Simulation summary

When Zr2SrBaO6 (P4/mmm) is calculated with r²SCAN, the V/N is 14.6 Å³/atom. We ran HSE06@PBE on Ga2CdS4 (Fd-3m) ([001] axis strained uniaxially by -1.2%) and found that its theoretical electronic band gap is 2.35 eV. In the lab, unstrained Ga2CdS4 (I-4) shows a band gap of 3.44 eV (298 K, direct; nature of gap disputed, absorption). We ran PBE+D3 on orthorhombic MgGeN2 (+2% biaxial strain parallel to (100)) and found that its V/N is 12.5 Å³/atom. We ran rev-vdW-DF2 on monoclinic TiO (C2/m) and found that its near-Fermi-level density of states (DOS, window half-width ≈ 0.2 eV) is 0.358 states/eV per atom. When ScTaO4 (P21/c) (-2.4% biaxial strain in the (001) plane) is calculated with GGA-PBE (remark: doubtful), the effective mass of electrons is 1.59 m_e. When TcW3 (Pm-3n) is calculated with GGA-PBE, the V/N is 15.7 Å³/atom. When CoRu (P3m1) is calculated with MACE-MPA-0 (machine-learned potential), the V/N is 12.6 Å³/atom. We ran PBE+D3 on Be3Na2S4 (P-6m2) (+2.4% biaxial strain parallel to (0001)) (remark: doubtful) and found that its m_h* (harmonic average over directions) is 0.808 m_e. We ran GGA-PBE on CrMoO6 (P4mm) and found that its volumetric mass density is 3.362 g/cm^3, its ⟨d_NN⟩ is 1.713 Å, its a is 5.069 Å and its average of the 5 shortest interatomic distances from the Cr site is 1.750 Å. When a sheet of WVS4 (+0.8% biaxial strain in its plane) is calculated with GGA-PBEsol, the ⟨d_NN⟩ is 2.355 Å, the height difference Δz between the highest and lowest atoms is 3.026 Å, the smallest first-neighbour distance of tungsten is 2.381 Å and the maximum first-shell W–neighbour separation r_max is 2.394 Å. When KBr (Fm-3m) (on the lattice of KI) is calculated with GGA-PBE, the bulk modulus is 4 GPa. In experiments on unstrained KBr (Fm-3m), the bulk modulus is 14.8 GPa. We ran GGA-PBEsol on HfTaSi2 (Pmmn) (with the lattice vectors of ZrHfSi2) and found that its ⟨d_NN⟩ is 2.699 Å and its average of the 12 shortest interatomic distances from the Ta site is 2.942 Å.